{"formula": "bare W(110)", "case": "(cyclopentadienyl)tris(dimethylamido)zirconium adsorbed on a full inhibitor layer of aniline (bound by aniline → C6H6N* + ½ H2; 2.7 per nm²), less one molecule per cell,, 1.48 nm² cell", "xc": "rev-vdW-DF2//r2SCAN+rVV10", "remark": "not checked against measurements", "energy of molecular adsorption, with negative values meaning bound [eV]": -1.45}
{"formula": "bare Ru(0001) slab", "case": "reaction [C5H14NSi]* + CoCp2 → C5H5* + [C5H14NSi]Co(C5H5)* (CoCp2 = bis(cyclopentadienyl)cobalt) at a full inhibitor layer of (dimethylamino)trimethylsilane (bound by SiMe3(NMe2) → SiC5H14N* + ½ H2; 1.9 per nm²), 1.57 nm² surface unit cell, gas-phase pressure of 10 Pa", "xc": "transition-state theory on rev-vdW-DF2//r2SCAN+rVV10", "remark": "not checked against measurements; from a constrained structure, not a true saddle; its electronic state is in doubt; with estimated vibrations", "log10 k_fwd (k_fwd in s⁻¹, adsorbed reactant) at 250 °C": -27.7}
{"formula": "TiN(111), with a full layer of O in the places of the next N, and H on one O in three, carrying the product of O-H* + CoCp(CO)2 → O-Co(CO)2* + CpH", "case": "H2 adsorbed, 0.93 nm² cell", "xc": "r2SCAN+rVV10", "remark": "not checked against measurements; includes a rearrangement of the surface; the precursor's own reaction is doubtful", "energy of molecular adsorption, with negative values meaning bound [eV]": -0.18}
{"formula": "amorphous HfO2 with 6.7 OH per nm²", "case": "tetrakis(dimethylamido)hafnium adsorbed on a full inhibitor layer of CF3COOH (bound by CF3COOH + OH* → C2O2F3* + H2O; 4.2 per nm²), 1.19 nm² cell", "xc": "optB88-vdW//r2SCAN+rVV10", "remark": "not checked against measurements; one patch of a glass that a learned potential made", "energy of molecular adsorption, with negative values meaning bound [eV]": -1.01}